Simulation summary

With DFT (r2SCAN), we obtain for defect complex of an oxygen vacancy and an added hydrogen atom near the a-HfO2/a-SiO2 heterointerface (model 2) (d_int = 0.3 Å (in a-HfO2, from interface #1)) (remark: one site in one model; this method missed its lab check) a r(Si-H) at charge +1 of 1.493 Å, a harmonic Si–H stretching wavenumber in charge state +1 of 2145 cm⁻¹, an anharmonic Si–H stretching frequency, charge state +1 of 2079 cm⁻¹, a harmonic ω(Si-D) at charge state +1 of 1544 cm⁻¹ and an anharmonic Si-D stretching frequency, charge state +1 of 1509 cm⁻¹.